DFT results

crystal; system; theory; C z-coordinate relative to the top atoms of the clean slab (positive towards vacuum) [Å]; shortest C–Si distance [Å]; shortest C–Rh distance [Å]; Bader effective charge of C [e]
atomic C on the Si-terminated MnP-type RhSi(011) surface; axes b < a < c, 1.3 C atoms/nm², most stable site; rev-vdW-DF2; 0.83; 1.84; 2.17; -1.57